DFT results

We ran DFT (r2SCAN) on a two-dimensional structure of C (carbon) (uniaxially strained in-plane by +1%, normal to a shortest lattice vector) and found that its min. optical phonon freq. at Γ (imag. as negative) is 888.9 cm^-1. When NbTi3Si4 [Pmmm] is calculated with DFT-PBEsol, the ρ is 4.997 g cm⁻³, the mean NN distance is 2.585 Å, the lattice parameter along the a axis is 3.549 Å, the lattice parameter b is 4.314 Å, the cell length c is 7.571 Å and the mean distance d<sub>avg</sub> of the 12 nearest atoms from the Nb site is 2.765 Å. We ran MEAM (force field) on α-Ti [P63/mmc] (-2.4% biaxial strain in the (10-10) plane, other dimensions held) and found that its energy relative to the unstrained structure is 17.06 meV per atom and its average in-plane stress (tensile positive) is -6.834 GPa. We ran DFT-PBE on BaSnTi<sub>2</sub>O<sub>6</sub> [No. 25] and found that its harmonic average of the effective mass of holes over crystal directions is 1.398 m0. When GeSi<sub>7</sub> [No. 38] ([001] axis strained uniaxially by -0.5%) is calculated with DFT (r2SCAN), the computed smallest valence-to-conduction band gap at the same k-point is 0.788 eV. When KLiTe<sub>2</sub> [No. 194] (under 1.5 GPa) is calculated with PET-OMAD-S (machine-learned potential) (remark: without LO-TO splitting), the highest phonon wavenumber at q = 0 (without LO–TO splitting) is 208 cm^-1. We ran MACE-MPA-0 (machine-learned potential) on Ti<sub>3</sub>V<sub>2</sub>CN<sub>4</sub> [No. 166] ([11-20] axis strained uniaxially by +2.4%) and found that its energy relative to the unstrained structure is 4.580 meV per atom and its tension-positive uniaxial stress is 6.549 GPa. When GeSi<sub>3</sub>C<sub>4</sub> [No. 156] (uniaxial strain ∥ [0001]: +1.5%, transverse dimensions constant) is calculated with GFN1-xTB (tight binding), the m<sub>e</sub>* is 0.61 m0. We ran SCAN on Cr<sub>4</sub>CN<sub>3</sub> [No. 221] (remark: not the ground state; doubtful) and found that its V/N is 9.1 Å³ per atom. When a sheet of MoS3 (+1% biaxial strain in its plane) is calculated with DFT-PBEsol, the VBM depth below vacuum is 6.11 eV. We ran DFT-PBEsol on Nb<sub>3</sub>WNi<sub>4</sub>Si<sub>4</sub> [No. 6] and found that its V/N is 13.0 Å³ per atom. We ran PET-MAD-S 1.6 (machine-learned potential) on NaSrP [No. 189] (under biaxial strain of -0.5% in the (0001) plane) and found that its min. optical phonon freq. at Γ (imag. as negative) is 90.53 cm^-1.